First-principles data

formula; space group; case; method; result
CsPuAu2Sb2; P-3m1; -; HSE; computed E_gap 0.00 eV
Hf2W4Al3C3; C2/c; -; r²SCAN; "per-atom electron population of the occupied Hf(5d) states 3.0; normalized first moment of the occupied Hf 5d projected density of states about EF -3.16 eV; per-atom electron population of the occupied W(5d) states 4.9; normalized first moment of the occupied W 5d projected density of states about EF -3.71 eV; per-atom electron population of the occupied Al(3p) states 2.3; normalized first moment of the occupied Al 3p projected density of states about EF -3.81 eV"
NaTl3Pa2Te6; C2/m; -; r²SCAN+rVV10; "NN Pa–Te separation 2.94 Å; NN Na–Te separation 3.20 Å; NN Tl–Te separation 3.37 Å"
NaBaBi; P-62m; -; r²SCAN+rVV10; formation energy per atom -0.97 eV atom⁻¹
Sr3CdIrO6; R-3c; -; r²SCAN; local magnetic moment on Ir 0.46 Bohr magnetons
CaRhSn; P-62m; -; r²SCAN; "hyperbolic window width 0.00 eV; average interband dielectric loss factor ε″ over the 800–2500 nm band 38"
SrMn2Si2; I4/mmm; -; r²SCAN; maximum local spin magnetic moment μ_spin within a sphere 3.66 Bohr magnetons
Y2CrRuO7; Imma; -; r²SCAN+U; "C11 328 GPa; C12 120 GPa; C13 126 GPa; C22 341 GPa; C23 126 GPa; C33 336 GPa"
PuHSe; P-6m2; -; r²SCAN; "interband ε2 at 0.5 eV 13; interband ε2 at 0.75 eV 11; interband ε2 at 1 eV 7.0; interband ε2 at 1.25 eV 3.5; interband ε2 at 1.5 eV 1.7; interband ε2 at 2 eV 1.5"
FrAg2Br3; Cmcm; -; HSE; "computed Eg^dir 3.17 eV; computed fundamental gap including spin–orbit effects 3.06 eV; computed minimum direct band gap with spin-orbit coupling 3.06 eV"
Ta2Nb; P-3m1; -; r²SCAN; "L* (CIELAB colour) 73; CIELAB a* (+ red, − green) 6; colour coordinate b* -1; chroma in the CIE L*a*b* colour space 6"
AuInSnSe3; Cmcm; 119Sn Mössbauer spectrum; r²SCAN+rVV10; "Sn IS vs. CaSnO3 or SnO2 3.21 mm/s; quadrupolar splitting for Sn -1.42 mm/s; Sn-site Vzz 16.6 ×10²¹ V/m²; (Vxx − Vyy)/Vzz at the Sn site 0.47"